1. Ag9Pd3Sr [C2/m]: r²SCAN CIELAB lightness L* 80, a* (CIELAB colour) 3, colour coordinate b* 7, CIELAB chroma 8
2. Ge2In3RhSc2Y [Amm2]: r²SCAN CIELAB lightness L* 76, a* (CIELAB colour) 0.00, colour coordinate b* -2, CIELAB chroma 2
3. Al2IrPd [P4/mmm]: r²SCAN CIELAB lightness L* 76, a* (CIELAB colour) -1, colour coordinate b* 15, CIELAB chroma 15
4. Ag2GaGeSr [Imm2]: r²SCAN CIELAB lightness L* 77, a* (CIELAB colour) 0.00, colour coordinate b* -5, CIELAB chroma 5
5. Ba2NRh [P4/mmm]: r²SCAN+rVV10 CIELAB lightness L* 76, a* (CIELAB colour) -2, colour coordinate b* 11, CIELAB chroma 12
6. CrMnSiV [F-43m]: r²SCAN CIELAB lightness L* 78, a* (CIELAB colour) 0.00, colour coordinate b* -3, CIELAB chroma 3
7. Zr2S3 [R-3]: r²SCAN CIELAB lightness L* 51, a* (CIELAB colour) 23, colour coordinate b* -6, CIELAB chroma 23
8. AgBr9Cs3Pb2 [P-3m1]: r²SCAN+rVV10 CIELAB lightness L* 37, a* (CIELAB colour) 0.00, colour coordinate b* -9, CIELAB chroma 9
9. RhSe2 [Pnnm]: r²SCAN CIELAB lightness L* 72, a* (CIELAB colour) 0.00, colour coordinate b* -4, CIELAB chroma 4
10. Al3PtSc2 [P63/mmc]: r²SCAN CIELAB lightness L* 77, a* (CIELAB colour) 0.00, colour coordinate b* 4, CIELAB chroma 4
11. AuBaGa2Ge [I4mm]: r²SCAN CIELAB lightness L* 80, a* (CIELAB colour) 1, colour coordinate b* 3, CIELAB chroma 3
12. Ru4Sc5Y [P4/mmm]: r²SCAN CIELAB lightness L* 72, a* (CIELAB colour) -5, colour coordinate b* 1, CIELAB chroma 5
13. B2IrPt2 [C2/m]: r²SCAN CIELAB lightness L* 76, a* (CIELAB colour) 1, colour coordinate b* 3, CIELAB chroma 3
14. cubic Laves phase Al2Eu: r²SCAN CIELAB lightness L* 79, a* (CIELAB colour) 1, colour coordinate b* -2, CIELAB chroma 2
15. Cu3IrSc4 [R-3m]: r²SCAN CIELAB lightness L* 70, a* (CIELAB colour) 4, colour coordinate b* 7, CIELAB chroma 8
16. LuNi4Cd [F-43m]: r²SCAN CIELAB lightness L* 82, a* (CIELAB colour) 0.00, colour coordinate b* 14, CIELAB chroma 14
17. MgPtTe [F-43m]: r²SCAN CIELAB lightness L* 66, a* (CIELAB colour) 1, colour coordinate b* -2, CIELAB chroma 2
18. AlCu3Pd4 [I4/mmm]: r²SCAN CIELAB lightness L* 82, a* (CIELAB colour) 0.00, colour coordinate b* 8, CIELAB chroma 8
19. Al2EuSi2 [P-3m1]: r²SCAN CIELAB lightness L* 70, a* (CIELAB colour) 0.00, colour coordinate b* -7, CIELAB chroma 7
20. NbAuZnGa [Pmmm]: r²SCAN CIELAB lightness L* 71, a* (CIELAB colour) 1, colour coordinate b* -2, CIELAB chroma 2
21. Cu2Mg6Sr [P4/mmm]: r²SCAN CIELAB lightness L* 91, a* (CIELAB colour) 0.00, colour coordinate b* 0.00, CIELAB chroma 0.00
22. IrScYZn [F-43m]: r²SCAN CIELAB lightness L* 66, a* (CIELAB colour) 5, colour coordinate b* -3, CIELAB chroma 6
23. GaHoPt [Pnma]: r²SCAN CIELAB lightness L* 74, a* (CIELAB colour) 2, colour coordinate b* 8, CIELAB chroma 8
24. Ag3PtSn4Sr2 [P-4m2]: r²SCAN CIELAB lightness L* 76, a* (CIELAB colour) 11, colour coordinate b* 8, CIELAB chroma 14